At the DFT-PBEsol level, tetragonal cadmium beryllium mercury telluride (CdBe₂HgTe₄) (#121) shows an enthalpy of formation of -0.25 eV/atom.
According to SevenNet-0 (machine-learned potential), trigonal copper lithium iridium hydride (CuLi₂IrH₆) (#164) has an average volume per atom of 9.9 Å^3/atom.
At the DFT-r2SCAN level, orthorhombic SSeTi (#24) (uniaxial strain ∥ [010]: +1%) shows an average volume per atom of 27.9 Å^3/atom.
According to DFT-r2SCAN, orthorhombic Au₂Ga₂SSe₃ (#42) has an enthalpy of formation of -0.17 eV/atom.